Simulation summary

Task: estimate the DFT (LDA) result for ScSbSe3 [P21/m] (+2% uniaxial strain along [100], other dimensions held).
Answer: total energy per atom referenced to zero strain 2.794 meV atom⁻¹ and uniaxial stress (+ tensile, − compressive) 1.759 GPa

Task: estimate the DFT-PBEsol result for rhombohedral TlSrSCl [R3m, No. 160].
Answer: static dielectric constant ε_0 10

Q: What does SevenNet-0 (machine-learned potential) give for orthorhombic Co₆Zn₃Si₂Ge [Cmmm, No. 65] (under biaxial strain of -1% in the (001) plane)?
A: The total energy per atom referenced to zero strain is 0.898 meV atom⁻¹ and the mean biaxial stress (tension positive) is -1.223 GPa.

Q: What does hybrid DFT (HSE06) give for monoclinic Cu₂ZnSiS₂Te₂ [C2, No. 5] (under biaxial strain of +1.5% in the (001) plane)?
A: The calculated lowest direct band-gap energy E_dir is 1.759 eV, the total energy per atom referenced to zero strain is 2.986 meV atom⁻¹ and the mean biaxial stress (tension positive) is 1.410 GPa.

Task: estimate the DFT (LDA) result for γ-TiCu [P4/nmm, No. 129].
Answer: DOS near E_F (about ±0.2 eV) 0.575 states/eV per atom and Fermi velocity averaged over the Fermi surface 4.166 10⁵ m/s

Task: estimate the hybrid DFT (HSE06) result for monoclinic ordered In₂Se₂.₅S₀.₅ [Pm, No. 6].
Answer: formation enthalpy -0.6 eV atom⁻¹

Q: What does SevenNet-l3i5 (machine-learned potential) give for trigonal HfSn₂O₆ [P3̄1m, No. 162]?
A: The lowest ω_opt(Γ) (< 0 if imaginary) is 93.60 cm⁻¹.

Q: What does vdW-DF3-opt2 give for AgGaSe2 [Pmn21]?
A: The DOS near E_F (about ±0.2 eV) is 0.062 states/eV per atom.

Task: estimate the DFT-PBEsol result for MgHg2Zn2Te5 [I-4m2].
Answer: mean atomic volume 32 A^3/atom

Task: estimate the PET-MAD-S 1.6 (machine-learned potential) result for BaCN2 [C2/m].
Answer: mean atomic volume 21 A^3/atom

Q: What does rVV10 give for trigonal ZrPt₃S₄Se₄ [P3m1, No. 156]?
A: The mean atomic volume is 22 A^3/atom.

Task: estimate the DFT (r2SCAN) result for triclinic ordered Sn₀.₆₂₅Ge₀.₃₇₅ [P1, No. 1] (remark: without LO-TO splitting).
Answer: highest phonon wavenumber at q = 0 (without LO–TO splitting) 217 cm⁻¹

Task: estimate the DFT (r2SCAN) result for cubic CuBC₄N₄ [P4̄3m, No. 215] (-4.5% strain along [001], no Poisson relaxation) (remark: without LO-TO splitting).
Answer: highest phonon wavenumber at q = 0 (without LO–TO splitting) 2351 cm⁻¹

Q: What does hybrid DFT (HSE06) give for monoclinic NiCo₄Pd [P2/m, No. 10]?
A: The mean atomic volume is 13 A^3/atom.

Q: What does hybrid DFT (HSE06) give for tetragonal AgIn₂AsS₂ [I4̄m2, No. 119] (remark: doubtful: it includes the strain energy of another functional's geometry)?
A: The formation enthalpy is -0.5 eV atom⁻¹.

Task: estimate the DFT-PBEsol result for orthorhombic Mn₅Ge [Cmmm, No. 65] (remark: doubtful).
Answer: formation enthalpy -0.1 eV atom⁻¹